DFT results

When an F atom (in F5Mo; bonded to Mo; F-Mo 1.82 Å) of reacted MoF6 (split into F5Mo (on O and W) and F (on W)) on p(2×1)-O/W(110) (0.5 ML, threefold hollow) (θ = 0.88 nm⁻²) is calculated with RPBE ΔSCF on r2SCAN+rVV10 geometries (remark: its lab check passed, but had no case like this; other products may be lower), the core-level F 1s binding energy (from the Fermi level, calibrated to one measured line) is 684.43 eV. When acac* + O* → CH$_3$C(O)CHC(CH$_2$)O* + OH* on the Rh(100) surface (acac: acetylacetonate) is calculated with r2SCAN+rVV10//rev-vdW-DF2 (remark: the same calculation in rev-vdW-DF2 missed its lab check), the activation barrier from the separately adsorbed reactants is 0.91 eV. We ran LDA + Kubo-Greenwood on PBEsol geometries on amorphous Ta60N15O25 (melt-quenched, atoms at rest) (remark: the same calculation in r2SCAN missed its lab check on glasses; the true value may be far higher, owing to localization; a learned potential made the glass) and found that its residual resistivity is 279 μΩ cm. When interstitial N next to a vacancy of Si in HfSi2 (Cmcm) (vacancy on the 4c Si site whose nearest neighbor is Si at 2.39 Å) is calculated with r2SCAN + defect scattering theory (remark: not checked against measurements), the residual resistivity in the dilute limit (averaged over directions) is 60.3 μΩ cm per at.%, the residual resistivity in the dilute limit (along a) is 37.5 μΩ cm per at.%, the residual resistivity in the dilute limit (along b) is 105 μΩ cm per at.% and the residual resistivity in the dilute limit (along c) is 38.4 μΩ cm per at.%.